- Ba3LaH9 [P3m1, #156]: r²SCAN G 21 GPa, tensile modulus 52 GPa
- Sc8Zr7N6 [R-3m]: r²SCAN mass per unit volume 5.13 g/cm³, decomposition energy (negative if stable) 33 meV/atom, E_coh 6.03 eV atom⁻¹, DOS at the Fermi level 0.40 per eV per atom
- Ag4CuAl2F12 [P-1, #2]: r2SCAN+rVV10 computed electronic band gap 0.95 eV
- 6H-AlN: HSE computed electronic band gap 5.07 eV [lab value: AlN (phase not stated): band gap = 6.2 eV (extrapolated to 0 K, Varshni fit)]
- AlVMoO7 [P-1, #2]: r²SCAN formation enthalpy -2.55 eV atom⁻¹
- PdPtIn2 [Fm-3m, #225]: r2SCAN+rVV10 bulk modulus B 157 GPa
- PbCu5Pt2O12 [Pn-3]: r²SCAN site magnetic moment (max.) 0.80 μB, magnetisation μ0M 0.17 T, abs(P(EF)) 83 %, ferromagnetic stabilization energy relative to the lowest competing magnetic order 34 meV per magnetic atom
- (010)-oriented ZnAl4P2Se4 surface [C222, #21]: r²SCAN (remark: may be polar) surface energy σ 0.86 J/m^2
- Pr7O8Te2 [R-3m]: HSE (remark: 4f levels left out) computed electronic band gap 0.00 eV
- ordered Hf0.4Zr0.6Ge [R-3m, #166]: GGA-PBEsol bulk modulus B 122 GPa
- ZnI2 [P1, #1]: r²SCAN G 8 GPa, tensile modulus 19 GPa
- Ba4Sr2Mg2MnZrMo2O18 [Immm, #71]: r2SCAN+U mass per unit volume 5.92 g/cm³